compound	space group	case	theory	remark	result
gas-phase reaction Si(CH3)3(OCH3) + B(OH)(OSiH3)2 → Si(CH3)3(OB(OSiH3)2) + CH3OH	-	second reactant: a molecular model of boron's hydroxyl; surface modeled: silica	PW6B95-D3(BJ)//ωB97X-D3(BJ)	not checked against measurements	activation enthalpy at 298 K (from separated reactants, singlet path) 106.5 kJ/mol
Ge diffusion within the Σ5 symmetric tilt grain boundary with (310) boundary plane and [001] tilt axis in fcc Au	-	-	r²SCAN	this method missed its lab check; may depend on the cell's width	activation energy including any defect formation (along [001]) 0.57 eV; activation energy in the easiest direction minus the bulk's -0.09 eV; activation energy in the easiest direction minus the bulk's, plus the segregation energy -0.73 eV
Nb	No. 229	tensile loading in the [110] direction, uniaxial stress state	r²SCAN	the structure may change to another form before the highest stress; past the first instability in r2SCAN	lowest phonon frequency (over a small supercell's wavevectors without the translations, negative if imaginary, at 15% tensile strain) 2.00 THz; lowest phonon frequency (over a small supercell's wavevectors without the translations, negative if imaginary, at 17.5% tensile strain) 1.84 THz; lowest phonon frequency (over a small supercell's wavevectors without the translations, negative if imaginary, at 30% tensile strain) 0.45 THz
shorted thin-film capacitor of wurtzite-structured Al0.67Sc0.33N(0001) with Nb-terminated NbN(111) as top and bottom electrodes	-	idealized single-domain stack with sharp interfaces, film of 8 cation planes with minority cations ordered in zigzag chains, its in-plane lattice imposed on NbN (NaCl prototype)	r²SCAN+rVV10	not checked against measurements; the electrode is strained by up to 5.0%	out-of-plane polarization in the film's middle as a share of the bulk's 96 %
wurtzite GaN containing 16.7 at.% boron relative to total cations	-	(0001) monodomain film, in-plane biaxial strain -1%, a single quasi-random Ga40B8N48 configuration	r²SCAN	not checked against measurements	piezoelectric constant e31 -0.47 C/m²; piezoelectric constant e15 -0.26 C/m²; piezoelectric constant e31,f of a clamped film -0.46 C/m²
half-monolayer (2×1) phase of O in triply coordinated sites on Mo(110)	-	C atom (in C8H24N4Ta; bonded to 3 H and N; one of 8 alike) of reacted Ta(NMe2)5 (split into C8H24N4Ta (on Mo and O) and C2H6N (on Mo)), adsorbate coverage of 0.89 per nm²	r²SCAN on r²SCAN+rVV10 geometries	other products may be lower	Bader charge of C (ground state) 0.23 e; Bader charge of C (with the core hole, counting its charge) -0.84 e; adsorbate's gain of Bader electrons with the core hole (which overstates the charge transfer) 0.48; range of the initial-state C 1s shifts over the like atoms (highest less lowest) 0.50 eV
quartz-type GeO2	-	Y substitutional on Ge (Y_Ge), using elemental reference phases for the atomic chemical potentials	HSE	a hybrid suits this metal reservoir poorly; not checked against measurements	formation energy with Fermi level in mid gap -2.06 eV; most stable charge with Fermi level in mid gap -1 e; formation energy with Fermi level at valence band top (charge +1) -3.11 eV; formation energy with Fermi level at valence band top (charge -1) 0.87 eV
amorphous Si3N4 film surface with NH2 and NH site densities of 4.3 and 4.3 nm⁻², respectively	-	reaction [C6H3N3]H* + RuO4 → [C6H3N3]ORuO2(OH)* at a full inhibitor layer of benzotriazole (bound by benzotriazole + NH2* → C6H4N3* + NH3; 3.4 per nm²), less one molecule per cell,, lateral cell area: 1.16 nm²	r²SCAN+rVV10	one patch of a glass that a learned potential made; the slab has a lower form	reacting H-O distance at the transition state 1.56 Å; reacting C-O distance at the transition state 1.76 Å; reacting C-H distance at the transition state 1.16 Å
180° wall with an (010) wall plane in the polar o-phase (Pca2_1) of ZrO2	-	same tetragonal pattern in both domains, half-unit-cell polar-layer offset, 0% strain along a and -1.5% along b, both perpendicular to the polarization	HSE06 on r²SCAN+rVV10 geometries	not checked against measurements	wall energy 272.7 mJ/m²; barrier for the whole wall to move one step (with oxygen staying in its cation tetrahedron) 60.6 mJ/m²
reaction Ni(tmeda)Cl2* + SiI3* → Ni(tmeda)Cl* + SiClI3* on Ni/Si-terminated NiSi(111)	-	tmeda: tetramethylethylenediamine	r²SCAN+rVV10//rev-vdW-DF2	this method puts whole depositions too far uphill	reaction energy (each species adsorbed separately) -0.09 eV
amorphous mixed oxide of indium, gallium and zinc in the atomic proportions 3:2:1	-	Ga atom (bonded to 4 O; 3.47 Å from the defect) at interstitial H (charge -1; as a hydroxyl; nearest metals Zn at 2.3 Å, Ga at 2.5 Å, In at 2.7 Å, In at 2.7 Å and In at 2.7 Å)	r²SCAN	such values missed their lab check; a learned potential made the glass; it may ionize in a larger cell; metals trap two of the electrons, and in HSE06 such forms are almost never as stable as charge +1; includes a lasting rearrangement of the glass	quadrupole coupling C_Q of ⁷¹Ga -15.3 MHz; field-gradient asymmetry η 0.75
amorphous InGaZnO4 quenched at 270 K/ps	-	O atom (bonded to 2 In and 2 Zn; 3.64 Å from the defect) at an O vacancy holding one H (charge -1; as H on metal; the missing O was bonded to 1 In, 1 Ga and 2 Zn; nearest metals Ga at 1.9 Å, In at 2.2 Å, Zn at 2.2 Å, Zn at 2.7 Å and Zn at 3.6 Å)	r²SCAN	such values missed their lab check; a learned potential made the glass; it may ionize in a larger cell; metals trap two of the electrons, and in HSE06 such forms are almost never as stable as charge +1	quadrupole coupling C_Q of ¹⁷O -2.55 MHz; field-gradient asymmetry η 0.79
beta-Ga2O3	-	interstitial Cu (Cu_i), +1 charge state, 1 × 10²⁰ defects per cm³, at 300 K within the relaxation time approximation, excluding scattering by free carriers	PBEsol (partly with r²SCAN force constants) + T-matrix and Boltzmann transport	the same calculation in r2SCAN missed its lab check on dopants that give free carriers; the defect's scattering is probably a little low	phonon frequency (below which 50% of the heat is carried) 2.1 THz; phonon mean free path (below which 50% of the heat is carried) 71 nm
zinc-blende Si0.5Ge0.5	No. 216	Si vacancy adjacent to a C substitutional on Si (V_Si–C_Si), ordered alloy, total magnetic moment 1 μB for q = -1 and 0 μB for q = -2	HISS	the spin is unsure; the same atoms are lower as another defect; a lower electronic state was found; such values missed their lab check	vertical photoionization energy (electron release from charge -2) 0.50 eV; vertical emission energy if radiative (hole capture at charge -2) 0.85 eV; vertical photoionization energy (hole release from charge -1) 1.33 eV
oxidation of the Ge–H bond in the Ge cluster model GeH2(GeH3)-H by H2O2 in aqueous solution	-	oxidation in a single elementary step, 1 molar etchant, 3 more waters included explicitly	LC-ωPBE-D3(BJ)/SMD//B3LYP-D4	this method missed its lab check; the change with temperature is unreliable; B3LYP-D4 and ωB97M-V disagree, so the saddle may be misplaced; ωB97M-V's barriers for Ge and SiGe are far above those from measured etch rates	log10 of the Eyring rate per bond in s⁻¹ (80 °C, 1 mol/L of etchant) -16.8
cleavage of the N,N'-dimethylacetamidinate ligand from AlH2(Me-amd) adsorbed on Ru(0001) (both fragments remaining adsorbed)	-	Me-amd: N,N'-dimethylacetamidinate	r²SCAN+rVV10//rev-vdW-DF2	this method puts whole depositions too far uphill	reaction energy (each species adsorbed separately) 0.30 eV
the gas-phase reaction MeCpH → MeCp + H	-	MeCpH: 1-methylcyclopentadiene	a collision-limit estimate on PBE0-D3(BJ) with Lindemann falloff	not checked against measurements	log10 of an upper bound on the rate constant in s⁻¹ (300 °C, in 100 Pa of N2) -12.4
noncrystalline SiO2 with a mixed termination of Me3SiO (2.1 per nm²) and OH (2.1 per nm²)	-	etch step (*O)3Si(OSi(CH3)3) + HF(g) → (*O)3SiF + Si(CH3)3(OH)(g) (HF replacing OSi(CH3)3), scission of the 1.59 Å bond at the Si with starting Si-O bonds of 1.59, 1.61, 1.65 and 1.65 Å, in-plane cell area 1.45 nm²	r²SCAN+rVV10	one patch of a glass that a learned potential made; one site of one small amorphous model	calculated gap of the thin slab with its surface states (before the step) 5.60 eV; calculated gap of the thin slab with its surface states (after the step, with any gaseous product gone) 5.61 eV
two-atom system of uncharged V and Ir in free space	-	lowest electronic state found, classical scattering, repulsive part of the potential, vs. center-of-mass energy	scalar-relativistic r²SCAN	not checked against measurements	momentum-transfer cross section (at 100 eV) 3.96 Å²; momentum-transfer cross section (at 300 eV) 2.64 Å²; momentum-transfer cross section (at 1000 eV) 1.54 Å²; momentum-transfer cross section (at 3000 eV) 0.839 Å²
the aqueous cleavage of the Si-N bond of Si(NH2)2F-NHSiH3 (a cluster model of silicon nitride) by acid hydrolysis with H3O⁺	-	4 further explicit waters, etchant at 1 mol/L, an alternative to the lowest path found, associative path	r²SCAN-D4/SMD//B3LYP-D4	this method missed its lab check; a structure keeps a stray imaginary mode; ωB97M-V's Si-N barriers are far below those from measured etch rates	Gibbs energy barrier at 25 °C (largest rise from the reactants or any minimum reached first) 25.8 kJ/mol
hydroxylated m-HfO2(-111) with terminal and bridging OH coverages of 2.3 and 2.3 nm⁻²	-	surface Hf atom (bonded to 6 O, and to C of the adsorbate; 1.6 Å below the adsorbate-free surface's top heavy atom) beside intact adsorbed hexafluorobutadiene, adsorbate coverage of 0.76 per nm²	PBEsol ΔSCF on r²SCAN+rVV10 geometries	its lab check passed, but had no case like this; a bond of the surface opens; less sure for a transition metal in a compound	core-level Hf 4f7/2 binding-energy shift (relative to the substrate's own line) -0.29 eV
IrF4* dissociation to IrF3* + F* at the (111) surface of iridium	-	-	optB88-vdW//rev-vdW-DF2	this method puts whole depositions too far uphill	reaction energy (each species adsorbed separately) -0.51 eV
Ru2Si	No. 62	Ru vacancy (V_Ru)	GGA-PBEsol	the same calculation in r2SCAN missed its lab check on diffusion in compounds	effective formation energy (stoichiometric crystal at 300 °C) 1.65 eV
Sn3 cluster on Cu(111)	-	minimum-energy configuration found, non-reacted with the surface	r²SCAN+rVV10	this method missed its lab check	binding energy per atom against isolated adatoms (positive if bound) 0.28 eV; energy to detach one atom as an isolated adatom 0.49 eV; binding energy per atom against free atoms (positive if bound) 3.89 eV
Al3Ti	No. 139	Mn substitutional on Ti (Mn_Ti), Δμi ≤ 0 and vacancy E_f ≥ 0 as the only bounds on the rich limits, no limits from other compounds	RPBE on r²SCAN geometries	not checked against measurements	solution energy (Ti-rich, Mn from bulk Mn) 0.98 eV; solution energy (Al-rich, Mn from bulk Mn) -0.57 eV
dissociative attachment process e + InOCl → O⁻ + InCl in the gas phase	-	-	PBE0-D3(BJ)//ωB97X-D3(BJ)	not checked against measurements	thermochemical threshold energy at 0 K 0.70 eV
Ta	No. 229	migration of the Mo_Ta–V_Ta pair, path: the lowest for long-range travel	RPBE	-	migration barrier 1.23 eV
GaN	-	Ga vacancy adjacent to an O substitutional on N (V_Ga–O_N), charge 0, spin 1, about Cs symmetry, nucleus: Ga with 4 N at 1.93 to 1.94 Å, 1.93 Å from the atom with the most spin, mean of 2 alike	DD-PBE0 on HSE06 geometries	the ground state is unsure	quadrupole coupling eQVzz/h of ⁶⁹Ga 7.82 MHz; net spin on the atom (in its Voronoi cell) -0.001 electrons
SiO2/Si3N4 (model 2)	-	N atom (bonded to 2 Si at 1.66 to 1.68 Å with an angle of 88°; 0.0 Å from the defect's centre; 1.3 Å into the amorphous Si3N4 from the interface) at an N dangling bond (backed by two Si) (charge -1; 1.3 Å into the amorphous Si3N4 from the interface) in a stack	r²SCAN ΔSCF on HSE06 geometries	atoms' shifts narrowly missed their lab check; one small model of the interface	core-level N 1s binding-energy shift (relative to the mean line inside the amorphous Si3N4 without the defect) -2.18 eV
TiN(111), with a full layer of O in the places of the next N, and H on one O in three	-	surface O atom (bonded to 3 Ti; accepting an H bond from O; 0.1 Å below the adsorbate-free surface's top heavy atom) beside reacted AlMe2(OiPr) (turned into C5H14AlO (with H from the slab, on O)), coverage 1.08 per nm²	r²SCAN+rVV10	an idealized termination; other products may be lower	shortest bond length O-Ti 2.01 Å; longest bond length O-Ti 2.03 Å; hydrogen-bond length from H to its acceptor (accepted from O) 1.43 Å
self-trapped holes (peroxide, charge state +2) in amorphous Ga-Zn-O (Ga:Zn = 5:1)	-	within a few Å of an O site at EV, initially d(O–Ga) = 1.81 Å and d(O–Zn) = 1.88, 1.96 Å	HSE06 (relaxed in HSE06)	a learned potential made the glass; not checked against measurements, and a related check on crystals missed; one site in one model	effective correlation energy U 0.25 eV
the gas-phase ion-pair formation e⁻ + BMe(NEt2) → BMe⁺ + NEt2⁻ + e⁻	-	-	ωB97M-V//ωB97X-D3(BJ)	not checked against measurements	thermochemical threshold energy at 0 K 12.10 eV